Calculated properties

a-InGaZnO4, O atom (neighbours Ga at 1.91 Å (which has 5 O), In at 2.16 Å (4 O), In at 2.20 Å (5 O); 4.4 Å from the defect) at an O vacancy holding one H (charge 0; as H on metal; the missing O was bonded to 1 In, 1 Ga and 1 Zn; nearest metals Ga at 1.8 Å, Zn at 2.1 Å, In at 2.5 Å, Zn at 2.7 Å and Zn at 3.2 Å) by DFT-r2SCAN (remark: a learned potential made the glass; it may ionize in a larger cell; this form is never the stable one in HSE06) => s-orbital spin population in the atom's PAW sphere 0.006 electrons, p-projected spin density integrated over the atomic PAW sphere 0.067 electrons
gaseous VMe, name: methylvanadium by ωB97M-V//ωB97X-D3(BJ) (remark: not checked against measurements) => vertical IE 6.72 eV, EA (vertical) 0.63 eV, EA_ad 0.66 eV, anion vertical electron detachment energy (VEDE) 0.66 eV